{"formula": "TiSi2", "sg": "Cmcm, No. 63", "case": "O interstitial defect (O_i)", "xc": "LAK + defect scattering theory", "remark": "not checked against measurements", "Δρ0,avg/c in the dilute limit [μΩ cm per at.%]": 33.2}